## single Ru adatom on Mo(110) with 0.25 ML Pb substituted into the top layer
transition-state theory on RPBE with r2SCAN+rVV10's prefactor results
remark: not checked against measurements; the adatom is metastable, as it's lower once it enters or rearranges the surface; the added element's arrangement is assumed; the prefactor is assumed, and may be tenfold off
rate per path of exchange with a surface atom (25 °C): 6300 s⁻¹
rate per path of exchange with a surface atom (100 °C): 290000 s⁻¹
rate per path of exchange with a surface atom (250 °C): 2.3e+07 s⁻¹
rate per path of exchange with a surface atom (400 °C): 2.6e+08 s⁻¹

## single Ir adatom on 1.5% biaxially tensile-strained Cu(110)
transition-state theory on RPBE with r2SCAN+rVV10's prefactor results
remark: not checked against measurements; the adatom is metastable, as it's lower once it enters or rearranges the surface; the prefactor is assumed, and may be tenfold off
rate per path of exchange with a surface atom (25 °C): 3.6e+07 s⁻¹
rate per path of exchange with a surface atom (100 °C): 3.2e+08 s⁻¹
rate per path of exchange with a surface atom (250 °C): 4e+09 s⁻¹
rate per path of exchange with a surface atom (400 °C): 1.6e+10 s⁻¹

## a single Ru adatom on Ta(110) with Pt in a quarter of its top layer
transition-state theory on r2SCAN+rVV10 results
remark: not checked against measurements; the added element's arrangement is assumed; the prefactor is assumed, and may be tenfold off
rate per path of exchange with a surface atom (25 °C): 0.0041 s⁻¹
rate per path of exchange with a surface atom (100 °C): 3.8 s⁻¹
rate per path of exchange with a surface atom (250 °C): 9200 s⁻¹
rate per path of exchange with a surface atom (400 °C): 690000 s⁻¹

## single Mo adatom on W(110) with 0.25 ML Ni substituted into the top layer
transition-state theory on RPBE with r2SCAN+rVV10's prefactor results
remark: not checked against measurements; the added element's arrangement is assumed; the prefactor is assumed, and may be tenfold off
rate per path of exchange with a surface atom (25 °C): 1.2e-10 s⁻¹
rate per path of exchange with a surface atom (100 °C): 3.9e-06 s⁻¹
rate per path of exchange with a surface atom (250 °C): 0.54 s⁻¹
rate per path of exchange with a surface atom (400 °C): 380 s⁻¹

## a single Ni adatom on Al(111)
transition-state theory on RPBE with r2SCAN+rVV10's prefactor results
remark: the same calculation in r2SCAN+rVV10 missed its lab check on barriers; the prefactor is assumed, and may be tenfold off
rate per path of exchange with a surface atom (25 °C): 1.5e+08 s⁻¹
rate per path of exchange with a surface atom (100 °C): 1.1e+09 s⁻¹
rate per path of exchange with a surface atom (250 °C): 1.1e+10 s⁻¹
rate per path of exchange with a surface atom (400 °C): 3.7e+10 s⁻¹

## single Mo atom adsorbed on Co(10-10)
transition-state theory on r2SCAN+rVV10 with RPBE's prefactor results
remark: this method missed its lab check on barriers; functionals disagree on its spin; the prefactor is assumed, and may be tenfold off
rate per path of exchange with a surface atom (25 °C): 0.46 s⁻¹
rate per path of exchange with a surface atom (100 °C): 190 s⁻¹
rate per path of exchange with a surface atom (250 °C): 190000 s⁻¹
rate per path of exchange with a surface atom (400 °C): 8.7e+06 s⁻¹

## single Mo atom adsorbed on Au(100)
transition-state theory on RPBE with r2SCAN+rVV10's prefactor results
remark: the same calculation in r2SCAN+rVV10 missed its lab check on barriers; the adatom is metastable, as it's lower once it enters or rearranges the surface; functionals disagree on its spin; the prefactor is assumed, and may be tenfold off; only a scale, as the barrier is under 3 kT
rate per path of exchange with a surface atom (25 °C): 2e+11 s⁻¹
rate per path of exchange with a surface atom (100 °C): 3.6e+11 s⁻¹
rate per path of exchange with a surface atom (250 °C): 6.8e+11 s⁻¹
rate per path of exchange with a surface atom (400 °C): 9.7e+11 s⁻¹

## a single Cu adatom on Pd(100)
transition-state theory on PBEsol results
remark: the same calculation in r2SCAN+rVV10 missed its lab check on barriers; the prefactor is assumed, and may be tenfold off
rate per path of exchange with a surface atom (25 °C): 0.00099 s⁻¹
rate per path of exchange with a surface atom (100 °C): 1.3 s⁻¹
rate per path of exchange with a surface atom (250 °C): 5000 s⁻¹
rate per path of exchange with a surface atom (400 °C): 480000 s⁻¹

## a single Ir adatom on Ir(111) with Ag in a quarter of its top layer
transition-state theory on r2SCAN+rVV10 results
remark: not checked against measurements; the added element's arrangement is assumed; the prefactor is assumed, and may be tenfold off
rate per path of exchange with a surface atom (25 °C): 1.4e-06 s⁻¹
rate per path of exchange with a surface atom (100 °C): 0.0069 s⁻¹
rate per path of exchange with a surface atom (250 °C): 110 s⁻¹
rate per path of exchange with a surface atom (400 °C): 23000 s⁻¹

## a single Ru adatom on Ru(0001) with Pb in a quarter of its top layer
transition-state theory on PBEsol results
remark: not checked against measurements; the adatom is metastable, as it's lower once it enters or rearranges the surface; the added element's arrangement is assumed; the prefactor is assumed, and may be tenfold off
rate per path of exchange with a surface atom (25 °C): 1.2e-11 s⁻¹
rate per path of exchange with a surface atom (100 °C): 6.5e-07 s⁻¹
rate per path of exchange with a surface atom (250 °C): 0.16 s⁻¹
rate per path of exchange with a surface atom (400 °C): 160 s⁻¹

## Pt/Pt(100), single adatom
transition-state theory on PBEsol with r2SCAN+rVV10's prefactor results
remark: the same calculation in r2SCAN+rVV10 missed its lab check on barriers; the prefactor is assumed, and may be tenfold off
rate per path of exchange with a surface atom (25 °C): 36000 s⁻¹
rate per path of exchange with a surface atom (100 °C): 1.3e+06 s⁻¹
rate per path of exchange with a surface atom (250 °C): 7.9e+07 s⁻¹
rate per path of exchange with a surface atom (400 °C): 7.7e+08 s⁻¹